Computed values

1. α-cristobalite SiO2(101) with 4.9 Q3 silanols per nm², etch step (*NH)2(*O)SiF + HF(g) → (*NH)(*O)SiF2···*NH2 (HF adding across the Si-N back bond; NH in place of two of the site's O neighbours), 1.63 nm² surface cell: r²SCAN+rVV10 qTS(Si) of the reacting atom (Bader) 3.30 e, qTS(N) of the reacting atom (Bader) -1.87 e, qTS(F) of the reacting atom (Bader) -0.79 e, qTS(H) of the reacting atom (Bader) 0.60 e